At the rVV10 level, C18H12N4 (P-1) (+1.5% isotropic strain within the (001) plane) (remark: doubtful) shows a directional harmonic mean hole mass ⟨1/m_h*⟩⁻¹ of 0.801 m_0.